Simulation summary

CHGNet 0.3.0 (machine-learned potential) run on Ti2HfZrO8 [No. 2], -2% biaxial strain in the (001) plane finished: elastic strain energy = 8.835 meV per atom, average in-plane normal stress (+ tensile, − compressive) = -6.062 GPa
LDA run on ilmenite-type SnMgO3 finished: bulk modulus B0 = 157 GPa
r²SCAN run on CoCrY2O6 [No. 187] (remark: doubtful: it includes the strain energy of another functional's geometry) finished: formation energy from the elements = -2.7 eV per atom
GGA-PBEsol run on HfSc2SrO6 [No. 44], -1.5% biaxial strain in the (001) plane finished: me* = 1.27 m_e